HISS run on cubic Mg2GeO4 (magnesium orthogermanate) (Fd-3m) finished: theoretical max. energy gap near EF = 6.613 eV, theoretical energy separation between the highest filled and lowest empty states = 6.613 eV [experiment: Mg2GeO4 (spinel, Fd-3m): optical gap 5.1 eV (film, spectroscopic ellipsometry)]